Calculated properties

With PW91, we obtain for the MnP-type rhodium germanide(001) surface (film thickness 13.0 Å) a WF of 4.35 eV. Calculations on a 2D form of BrClP₂Zr₂ (at an in-plane biaxial strain of -2%) with PBEsol (remark: doubtful) yield a WF of 3.96 eV. With r²SCAN, we obtain for the (100) surface of ε-Ag3Sn in Pmmn (4.8 Å film) (remark: doubtful) a WF of 4.44 eV. Calculations on the (11-20) surface of PtSeTe in P3m1 (7.8 Å film) with PBE yield a WF of 4.93 eV. With PBEsol, we obtain for the (111) face of geversite (platinum diantimonide) (film thickness 11.2 Å) (remark: doubtful: the cells may differ in a second way, such as a distortion that only some of them made, so their differences needn't come from the stated change) a WF of 4.51 eV. Calculations on a thin (0001)-oriented layer of TaSi₂ (tantalum disilicide) (around 9 Å in thickness) with r²SCAN yield a WF of 4.22 eV. Calculations on a thin (112̄0)-oriented layer of C₂SiTa (roughly 10 angstroms thick, using the ordered phase's crystallographic axes, outermost tantalum atoms replaced by hafnium) with revPBE yield a WF of 2.95 eV. With HSE06, we obtain for a neutral Bi vacancy (next to 4 Se and 2 Te) in a sheet of BiSbSeTe2 (20-atom cell) (remark: doubtful) a WF of 5.54 eV. With PBEsol, we obtain for the CdInLiNi(110) surface in F4̄3m (film thickness 9.0 Å) a WF of 4.18 eV. With LDA, we obtain for the CoFe₄(100) surface in C2/m (film thickness 6.9 Å) (remark: doubtful) a WF of 4.61 eV. Calculations on the Co₃O₆PdPt₂(010) surface in C2/m (film thickness 12.7 Å) with LDA yield a WF of 4.76 eV. With LDA, we obtain for a neutral Sb-on-Te antisite (3-fold site) in a sheet of AsSSbTe₂ (+1.6% in-plane biaxial strain, 35-atom supercell) (remark: doubtful) a WF of 5.92 eV. With MS2, we obtain for the Au₃Bi(100) surface in Pmmn (film thickness 9.3 Å) a WF of 4.71 eV. Calculations on the IrO₄Ti(010) surface in Cmmm (film thickness 9.7 Å) with revPBE yield a WF of 5.74 eV. Calculations on the GaTh₂(101) surface in I4/mcm (film thickness 9.1 Å) with PBEsol yield a WF of 3.28 eV. Calculations on the As₂CaCo₂(101) surface in I4/mmm (film thickness 3.7 Å) with PBE yield a WF of 4.48 eV. Calculations on the (111) surface of antifluorite Be2B in Fm-3m (10.6 Å film) with r2SCAN+D3(BJ) yield a WF of 4.52 eV. Calculations on the (0001) face of Ti₂O₃ (titanium(III) oxide) in R3̄c (film thickness 9.2 Å) with PBE yield a WF of 2.97 eV. Measurements on Ti2O3 (R-3c) find a work function of 3.9 eV (single crystal, (10-12) face, UHV cleaved). Calculations on the CN₂Zr₃(101̄0) surface in P3̄m1 (film thickness 8.5 Å) with PBE yield a WF of 3.59 eV. With PBEsol, we obtain for the BeCo₂Si(110) surface in Fm3̄m (film thickness 5.6 Å) a WF of 5.13 eV. With LDA, we obtain for the CoNiSi₂Zr(100) surface in I4̄m2 (film thickness 5.6 Å) a WF of 4.71 eV. Calculations on the (001) surface of PtCu4 in Immm (6.5 Å film) with PBEsol yield a WF of 4.56 eV. With PBEsol, we obtain for the WC-type niobium nitride(112̄0) surface (film thickness 7.3 Å) a WF of 4.13 eV. In the lab, NbN (phase not stated) shows a work function of 3.92 eV. Calculations on the AsISn₂(112̄0) surface in R3̄m (film thickness 6.4 Å) with PBE yield a WF of 4.26 eV. Calculations on a thin (100)-oriented layer of CoAl (cobalt aluminide) (roughly 8 angstroms thick, using the ordered phase's crystallographic axes, outermost aluminum atoms replaced by germanium) with r²SCAN (remark: doubtful) yield a WF of 4.70 eV. With LDA, we obtain for the CTiW(112̄0) surface in P3m1 (film thickness 6.0 Å) a WF of 3.48 eV. Calculations on the (110) surface of zinc-blende GaBi in F-43m (6.8 Å film) with PBE+D3(BJ) yield a WF of 4.24 eV. With PBE, we obtain for the AlBP₂(100) surface in C2/m (film thickness 17.7 Å) a WF of 5.24 eV. With PW91, we obtain for the (001) surface of Ni3Sn4 in C2/m (5.1 Å film) a WF of 4.21 eV. With HSE06, we obtain for the marcasite-type ruthenium diphosphide(100) surface (film thickness 7.7 Å) (remark: doubtful: the step to a band edge, which was taken from another method's bands, may not hold here) a WF of 5.13 eV. Calculations on the FeMoNiPt(110) surface in P4mm (film thickness 3.8 Å) with PBE yield a WF of 4.70 eV. With rev-vdW-DF2, we obtain for the zincblende tantalum carbide(110) surface (film thickness 10.2 Å) a WF of 4.33 eV. Measurements on TaC (Fm-3m) find a work function of 3.93 eV (298 K).